Computed values

Ag1 Cu1 O4 Sc2 (C2/m), at a pressure of 1.5 GPa
functional: HSE06 hybrid DFT
computed band gap: 3.66 eV

Co1 In8 (P-62m), (0001) in-plane biaxial strain of -1.5%
functional: MS-B86bl
computed band gap: 0.00 eV

GdAu2Mg (Fm-3m)
functional: r2SCAN meta-GGA
computed band gap: 0.00 eV

Hg1 Mg1 Se2 Te2 Zn2 (P1)
functional: DD-RSH-CAM
computed band gap: 2.01 eV

S3 Se2 Te1 Zr3 (Cm)
functional: HSE06+D3(BJ)
computed band gap: 0.53 eV

Ba1 H6 Mg1 Sr1 (P3m1)
functional: HSEsol
computed band gap: 3.66 eV

CrZn3 (I4/mmm), spins alternating (100) planes
functional: HSE06 hybrid DFT
computed band gap: 0.00 eV

Hf1 O8 Sn3 (P2)
functional: DFT (PBEsol)
computed band gap: 2.23 eV